crystal  symmetry  system  method  remark  surface energy γ [J m⁻²]
Ba2SrWO6  C2/m, no. 12  (010) surface plane, slab thickness = 12.0 Å  DFT-LDA  doubtful: it includes the strain energy of another functional's geometry  0.9
MgSbSe2Br  C2/m, no. 12  (010) surface plane, slab thickness = 7.9 Å  HSE  -  0.3
CaIr2RhAl4  R-3m, no. 166  (10-10) surface plane, slab thickness = 3.6 Å  r²SCAN  -  1.8
scheelite yttrium niobate  -  (101) surface plane, slab thickness = 4.7 Å  GGA-PBEsol  -  1.1
Fe3Ge  Fm-3m  (110) surface, 6.0 Å film  r²SCAN  doubtful: it includes the strain energy of another functional's geometry  1.7
Ta5NbMo6  Immm  (001) surface, 6.8 Å film  DFT-LDA  doubtful: it includes the strain energy of another functional's geometry  3.4
Ir2CuZn  P4mm, no. 99  (110) surface plane, slab thickness = 7.7 Å  r²SCAN  -  2.3
TiRuRhIn  F-43m  (110) surface, 4.4 Å film  r²SCAN  -  1.8
InGa4PAs4  R3m, no. 160  (11-20) surface plane, slab thickness = 8.1 Å  GGA-PBEsol  -  0.6
tantalum dioxide (TaO2)  P21/c, no. 14  (001) surface plane, slab thickness = 7.6 Å  HSE  doubtful: it includes the strain energy of another functional's geometry  1.3
FePd5  Cmmm, no. 65  (010) surface plane, slab thickness = 22.9 Å  r²SCAN  doubtful: it includes the strain energy of another functional's geometry  1.6
RuCoCu2  P4/mmm  (110) surface, 5.3 Å film  PET-OMat-S (machine-learned potential)  -  2.0
Pd6Ge2Sb  P-62m, no. 189  (10-10) surface plane, slab thickness = 6.2 Å  r²SCAN  -  1.4
CaInAs  P4/nmm, no. 129  (110) surface plane, slab thickness = 11.7 Å  GGA-PBEsol  -  0.5
Ni4Cu3Zn  I4/mmm  (100) surface, 7.9 Å film  GGA-PBEsol  -  2.0
Au2GaSb  I-42d, no. 122  (110) surface plane, slab thickness = 8.0 Å  HSE  doubtful: it includes the strain energy of another functional's geometry  0.4
Cu2SnS3  Fdd2  (010) surface, 17.1 Å film  HISS  doubtful: it includes the strain energy of another functional's geometry  0.5
Fe2Co2PtNi  P-3m1, no. 164  (10-10) surface plane, slab thickness = 3.5 Å  GGA-PBEsol  -  2.5
ScPt2In  P4/mmm, no. 123  (110) surface plane, slab thickness = 21.9 Å  GGA-PBEsol  -  1.0
PtNi2B  Cmcm, no. 63  (001) surface plane, slab thickness = 10.5 Å  HSE  doubtful: it includes the strain energy of another functional's geometry  1.9
Ag7In3  C2/m, no. 12  (100) surface plane, slab thickness = 14.6 Å  HSE  doubtful: it includes the strain energy of another functional's geometry  0.8
TiAg2Al  P4/mmm, no. 123  (110) surface plane, slab thickness = 6.3 Å  GGA-PBEsol  -  1.4
MoRh2Al  P4/mmm, no. 123  (110) surface plane, slab thickness = 4.0 Å  MACE-MPA-0 (machine-learned potential)  -  2.2
MgSc3Ir2  P4/mmm, no. 123  (110) surface plane, slab thickness = 6.6 Å  rev-vdW-DF2  doubtful: it includes the strain energy of another functional's geometry  1.5
Mg4NbPd5  P4/mmm, no. 123  (101) surface plane, slab thickness = 8.7 Å  r²SCAN+rVV10  doubtful: it includes the strain energy of another functional's geometry  1.9
MgPb3S4  R-3m  (10-10) surface, 5.8 Å film  GGA-PBEsol  -  0.5
CrIr3  Pm-3m  (111) surface, 4.4 Å film  MACE-MPA-0 (machine-learned potential)  -  2.4
TiAu2Zn2  Cmcm, no. 63  (001) surface plane, slab thickness = 4.3 Å  HSE  doubtful: it includes the strain energy of another functional's geometry  1.1
Fe5CoNi4  P4/mmm  (110) surface, 3.5 Å film  MEAM (force field)  -  2.1
Ag4Zn5  I4/mmm, no. 139  (100) surface plane, slab thickness = 16.5 Å  r²SCAN  -  1.1
Ca2YAu3  Cmmm, no. 65  (010) surface plane, slab thickness = 22.8 Å  DFT-LDA  doubtful: it includes the strain energy of another functional's geometry  0.8
FrSeO2F  P21/m, no. 11  (010) surface plane, slab thickness = 13.2 Å  HSE  -  0.2